Computed values

GaBNP in Pmc2_1, point defect Al_B, 1/8 substitution
functional: AM05
remark: doubtful: it includes the strain energy of another functional's geometry
substitution energy: -0.60 eV

YbOs2Si2 in I4/mmm, Ge substituting for Si, 1 in 10
functional: PBEsol
DOS within ~0.4 eV of EF: 0.512 states/eV per atom

AuCuIn4 in P4/mmm
functional: HSE06
remark: doubtful: it includes the strain energy of another functional's geometry
ΔEf: -0.16 eV per atom

CoAgCu4 in P4mm, (110) facet, 7.3 Å thick film
functional: WC
remark: doubtful
spin polarization ratio near the Fermi energy: -48.19 %

IrPd3Ge2Si2 in Pm, point defect As_Ge (site 2 of 2), 25% As-doped
functional: HSEsol
DOS within ~0.4 eV of EF: 0.204 states/eV per atom

La4PtSeTeS in Imma
functional: PET-MAD-S 1.6 (machine-learned potential)
shear sound speed (polycrystalline): 2.032 km s⁻¹
Debye characteristic temperature from elastic data: 219.6 K

WRh2Co, (100) slab, t_film ≈ 8 Å, surface ∥ parent {0001}_hex
functional: PBEsol
unit-cell edge length a: 5.332 angstrom
b lattice parameter: 9.232 angstrom
mean nearest-neighbour distance: 2.509 angstrom
thickness t measured between outermost atomic centres: 6.453 angstrom

beta-TeO3, point defect Zr_Te, 1/8 substitution
functional: r²SCAN
unit-cell edge length a: 4.995 angstrom
c: 13.32 angstrom
doped-site bond distance d_avg, averaged over the 6 nearest neighbours: 2.052 angstrom
per-atom volume change ΔV/V0: 3.987 %

La3VAlS7 in P6_3, neutral point defect Vac_La, 24-atom supercell
functional: r²SCAN
remark: not the ground state
net spin magnetic moment per cell: 3 Bohr magnetons
max. atomic spin moment ms: 1.571 Bohr magnetons

2H-YCuO2 in P6_3/mmc, point defect Ce_Y, 1/8 substitution
functional: PBEsol
net spin magnetic moment per cell: 1 Bohr magnetons
max. atomic spin moment ms: 0.787 Bohr magnetons

MgCoZn12 in C2/m, (100) facet, 10.4 Å thick film
functional: PBEsol
DOS within ~0.2 eV of EF: 0.306 states/eV per atom

PbSnBeSe3 in P2_1/m
functional: PBEsol
average distance from Pb to its 7 nearest neighbors: 3.129 angstrom

CoNiB in Fdd2, (010) facet, 6.9 Å thick film
functional: PBEsol
DOS within ~0.2 eV of EF: 1.028 states/eV per atom

Sc3Pt3CuGe2 in P-62m
functional: PBEsol
remark: without LO-TO splitting
highest optical phonon frequency at Γ: 277 1/cm

SrZn in Pnma
functional: r²SCAN
unit-cell edge length a: 8.837 angstrom
b lattice parameter: 4.575 angstrom
c: 6.221 angstrom

Ta2MoPd in P4/mmm, point defect W_Mo, 1/8 substitution
functional: r²SCAN
substitution energy: 0.26 eV